Calculated properties

With DFT-r2SCAN, we obtain for Nd3TaO7 (space group C222_1) (remark: signs depend on the cell's orientation) a linear electro-optic coefficient r41 of 0.59 pm/V, a linear electro-optic coefficient r63 of -0.21 pm/V and a linear electro-optic coefficient r52 of 0.12 pm/V.
Calculations on BaCuF6 (space group R-3m) with DFT-r2SCAN (remark: has imaginary modes; may be too low, without LO-TO splitting) yield a maximum phonon frequency of 629 cm^-1.